DFT results

compound, case, functional, remark, k_B T² d ln k/dT for the reaction from the adsorbed state at 250 °C [eV], "log10 k_fwd (k_fwd in s⁻¹, adsorbed reactant) at 250 °C", log10(k_rev/s⁻¹) at 250 °C, Arrhenius activation energy for desorption of the gaseous product at 250 °C [eV], base-10 logarithm of the product desorption rate constant in s⁻¹ at 250 °C, log10 γ (γ = reaction probability per collision) at 250 °C
amorphous SiO2 surface bearing 4.1 OH groups per nm², "reaction Ru(tmm)(CO)3 → Ru(tmm)(CO)2* + CO (Ru(tmm)(CO)3 = tricarbonyl(trimethylenemethane)ruthenium) at a full inhibitor layer of (dimethylamino)trimethylsilane (bound by SiMe3(NMe2) + H* → SiC3H9* + C2H7N; 2.8 per nm²), less one molecule per cell,, 1.45 nm² supercell, gas pressure 10 Pa", transition-state theory on ωB97M-V//r2SCAN+rVV10, not checked against measurements; one patch of a glass that a learned potential made; the slab has a lower form; with estimated vibrations, 1.71, -4.6, 7.3, 0.24, 12.8, -16.3